DFT results

* intermetallic CrRu4Ga3(114) in I4/mmm: r²SCAN work function φ 4.68 eV
* Sr2FeAuS4 in Pmc21: r²SCAN formation energy from the elements -1.37 eV per atom
* C2SO4F4(210) in P21/c: r2SCAN+rVV10 E_surf 0.11 J m-2
* SnSe7 (tin selenide) in P-3m1: r2SCAN+rVV10 magnetic moment per atom 0.00 μB/atom
* Fe5O8 (iron oxide) in P21/c: r2SCAN+U calculated electronic band gap 0.34 eV
* MnGaAl2As4 (manganese gallium aluminum arsenide) in I-42m: r²SCAN max. atomic moment 3.92 μB, saturation magnetization 0.25 T, abs((N_↑ − N_↓)/(N_↑ + N_↓)) at E_F 100 %, min(E_non-FM) − E_FM 33 meV per magnetic atom
* HgGeMoBr6 in P-1: r2SCAN+rVV10 average volume per atom 32.2 Å3/atom
* Cu2Pd3Se4 (copper palladium selenide) in P21: r²SCAN formation energy from the elements -0.29 eV per atom
* Ag3Fe3Al2O3F12 in R32, transition: Néel: HSE06 fit to orders HSE06 Weiss constant from a fit to ordered spin states -1170 K
* Li2SrCr2Se5 (lithium strontium chromium selenide) in P3: r²SCAN average volume per atom 21.5 Å3/atom
* Cr3Ge2Te4 in Cm: r²SCAN magnetic moment per atom 0.00 μB/atom
* PdCrSe3 (palladium chromium selenide) in P21/m: r2SCAN+rVV10 theoretical density 6.66 g/cc, energy above the lowest-energy combination of other phases 34 meV atom⁻¹, atomization energy per atom 3.82 eV per atom, D(E_F) 0.26 per eV per atom
* Li2GeIrO6 in P2221: r²SCAN average volume per atom 9.8 Å3/atom
* cristobalite-type boron arsenate: r2SCAN+rVV10 magnetic moment per atom 0.00 μB/atom
* ScPS4 in P-1: r2SCAN+rVV10 formation energy from the elements -1.09 eV per atom
* intermetallic MgWAg2 in P4/nmm: r²SCAN theoretical density 10.17 g/cc, energy above the lowest-energy combination of other phases 262 meV atom⁻¹, atomization energy per atom 3.71 eV per atom, D(E_F) 0.42 per eV per atom
* RuNbO5 (ruthenium niobium oxide) in P-1: HSE06+D3 calculated electronic band gap 1.82 eV
* Fe8Ti3O16 (iron titanium oxide) in P-1: r2SCAN+U calculated electronic band gap 0.95 eV
* Mn5Co4LiSi10N20 in I-4: r²SCAN average volume per atom 10.2 Å3/atom
* TaMn2Ba4SbO11F in Cm: r²SCAN compression modulus 140 GPa
* Cs2CeO3 (cesium cerium oxide) in Cmc21: r2SCAN+rVV10 theoretical density 5.36 g/cc, energy above the lowest-energy combination of other phases -32 meV atom⁻¹, atomization energy per atom 4.98 eV per atom
* Ir5Ni5Ba6Rb4O30(10-10) in P-3m1: r²SCAN E_surf 0.75 J m-2
* Ga2C (gallium carbide) in P-1: r²SCAN average volume per atom 16.9 Å3/atom
* Ga2PtSiS6 in P-1: HSE06+D3 calculated smallest direct band-gap energy E_g,dir 1.77 eV, theoretical density 4.57 g/cc
* K8Os3Nb5O24 in Pm-3m: r²SCAN formation energy from the elements -2.29 eV per atom
* V7Si4Se18 in C2/m: r2SCAN+rVV10 (remark: the magnetic order is undecided) magnetic moment per atom 0.31 μB/atom
* Ba9B60O20 in C2: r²SCAN formation energy from the elements -1.29 eV per atom
* CaVC (calcium vanadium carbide) in P1: r²SCAN (remark: the magnetic order is undecided) magnetic moment per atom 0.01 μB/atom
* Ga2N in P21212: r²SCAN magnetic moment per atom 0.00 μB/atom
* Pd5Te3 (palladium telluride) in P21: r2SCAN+rVV10 magnetic moment per atom 0.00 μB/atom
* ordered ZnSe0.5S0.5 in I-42d: r2SCAN+rVV10 average volume per atom 20.8 Å3/atom
* AlNi4PSe4 in R-3m: r2SCAN+rVV10 formation energy from the elements -0.44 eV per atom